LuB6 (Pm-3m) | DFT (LDA) | density of states within about 0.2 eV of the Fermi energy: 0.117 states/eV per atom
In2Al (I4/mcm) | hybrid DFT (HSE06) | density of states within about 0.2 eV of the Fermi energy: 0.373 states/eV per atom
MoZn2 (R-3m) | DFT (r2SCAN) | density of states within about 0.2 eV of the Fermi energy: 0.498 states/eV per atom | mean carrier speed at the Fermi energy: 5.128 10⁵ m/s | polarization-averaged intraband plasma energy: 5.190 eV | in-plane Drude plasma frequency: 5.525 eV | bare c-axis plasma frequency ω_p,c: 4.445 eV | (ρλ)_avg over directions: 10.52 10⁻¹⁶ Ω m²
LaPtSn (P-6m2) | WC | density of states within about 0.2 eV of the Fermi energy: 0.559 states/eV per atom | mean carrier speed at the Fermi energy: 4.197 10⁵ m/s
TiMo5Ge2 (P-4m2) | DFT (r2SCAN) | density of states within about 0.2 eV of the Fermi energy: 0.446 states/eV per atom
Co2Sn3 (P-3m1), on the lattice of Co2In3 | DFT (r2SCAN) | density of states within about 0.2 eV of the Fermi energy: 0.475 states/eV per atom
SnGe (R-3m), +1% (0001) biaxial strain | hybrid DFT (HSE06) | density of states within about 0.2 eV of the Fermi energy: 0.091 states/eV per atom
FrPtF6 (R-3m), (0001) in-plane biaxial strain of +2%, no out-of-plane cell relaxation | r2SCAN-L | density of states within about 0.2 eV of the Fermi energy: 1.657 states/eV per atom | strain energy per atom: -0.251 meV/atom | mean biaxial stress (tension positive): 0.617 GPa
WPd3 (I4/mmm) | OFR2 | density of states within about 0.2 eV of the Fermi energy: 0.644 states/eV per atom | mean carrier speed at the Fermi energy: 3.984 10⁵ m/s
Mn2Fe2Ni (I4mm), uniaxial [001] strain of +0.5% | DFT (PBEsol) (remark: doubtful) | density of states within about 0.2 eV of the Fermi energy: 1.046 states/eV per atom | spin polarization around the Fermi energy: 25.43 % | highest spin magnetic moment among all atomic sites: 2.308 μB | strain energy per atom: 0.199 meV/atom | uniaxial tensile stress (negative in compression): 1.213 GPa
CaMgIn (I4/mmm) | DFT (LDA) | density of states within about 0.2 eV of the Fermi energy: 0.647 states/eV per atom
Ta2P3 (P-6m2), on the lattice of Mo2P3 | DFT (PBEsol) | density of states within about 0.2 eV of the Fermi energy: 0.524 states/eV per atom
MgScNi4 (F-43m) | DFT (LDA) | density of states within about 0.2 eV of the Fermi energy: 0.780 states/eV per atom
NbCoSi (P4/nmm) | DFT (LDA) | density of states within about 0.2 eV of the Fermi energy: 0.444 states/eV per atom
HfNbCr4 (F-43m), +3% (110) biaxial strain | DFT (PBEsol) | density of states within about 0.2 eV of the Fermi energy: 0.680 states/eV per atom | strain energy per atom: 24.80 meV/atom | mean biaxial stress (tension positive): 9.062 GPa
Mn (R-3m), +1% (0001) biaxial strain | DFT (LDA) | density of states within about 0.2 eV of the Fermi energy: 1.401 states/eV per atom | mean carrier speed at the Fermi energy: 2.988 10⁵ m/s | strain energy per atom: 3.935 meV/atom | mean biaxial stress (tension positive): 6.178 GPa
MoPt2 (Immm), -0.8% (100) biaxial strain | r2SCAN+SOC | density of states within about 0.2 eV of the Fermi energy: 0.602 states/eV per atom | mean carrier speed at the Fermi energy: 5.102 10⁵ m/s | strain energy per atom: 3.408 meV/atom | mean biaxial stress (tension positive): -4.597 GPa
NbWCN (Pmn21) | HSEsol | density of states within about 0.2 eV of the Fermi energy: 0.064 states/eV per atom
MgY3C (Pm-3m) | DFT (PBEsol) | density of states within about 0.2 eV of the Fermi energy: 1.387 states/eV per atom
VNbC2 (I41/amd) | DFT (PBEsol) | density of states within about 0.2 eV of the Fermi energy: 0.503 states/eV per atom | G_VRH: 209.2 GPa | E_VRH: 514.5 GPa | elastic constant C11: 680.7 GPa | elastic constant C12: 130.4 GPa | elastic constant C13: 135.9 GPa
YAgAs (P-6m2) | hybrid DFT (HSE06) | density of states within about 0.2 eV of the Fermi energy: 0.448 states/eV per atom | mean carrier speed at the Fermi energy: 5.293 10⁵ m/s
diamond-cubic Ge (Fd-3m) | DFT (PBEsol) | density of states within about 0.2 eV of the Fermi energy: 0.019 states/eV per atom
Ru2O5 (C2/m) | HSE03 | density of states within about 0.2 eV of the Fermi energy: 0.178 states/eV per atom
MnRu2As (Fm-3m) | DFT (LDA) | density of states within about 0.2 eV of the Fermi energy: 0.647 states/eV per atom | mean carrier speed at the Fermi energy: 3.149 10⁵ m/s | spin polarization around the Fermi energy: 81.80 % | highest spin magnetic moment among all atomic sites: 3.128 μB